C18H11BrCl2N2O (P-1) by r2SCAN+rVV10 => Br quadrupolar coupling constant C_Q (absolute value) 531 MHz, position of the highest-frequency peak in the bromine NQR spectrum 266 MHz
Zr2NbRu (P4/mmm) by r2SCAN meta-GGA => bulk resistivity times mean free path along the axis where the product is largest 15.7 ×10⁻¹⁶ Ω m²